{"compound": "GaAs", "system": "vacancy–Be defect pair (V_As–Be_Ga), charge +1, spin 1/2, about Cs symmetry, nucleus: As with 4 Ga at 2.45 to 2.47 Å, 2.45 Å from the atom with the most spin", "method": "HSE06", "remark": "this charge is never the stable one; the isotropic part lacks core polarization; in a test radical the isotropic part was over 25% off the all-electron value", "Fermi contact hyperfine constant of ⁷⁵As [MHz]": 44.7, "b(⁷⁵As) (anisotropic hf term, A∥ = a + 2b) [MHz]": 15.5}